Computed values

1. ruthenium in #194, (0001) cleavage with Ta replacing Ru atoms at the fracture plane, 1 Ta per 3 primitive in-plane unit cells (planar density 5.26 × 10¹⁴ cm⁻²), electrically neutral cell, fracture plane between layers initially 2.13 Å apart: PBEsol on rescaled r²SCAN geometries (remark: the same calculation in r2SCAN missed its lab check) change in relaxed ideal work of fracture per Ta atom (energy at the new surface minus that in the bulk, negative if embrittling) -0.36 eV, change in relaxed work of separation ΔW_sep/W_sep,0 relative to the pure crystal -5.0 %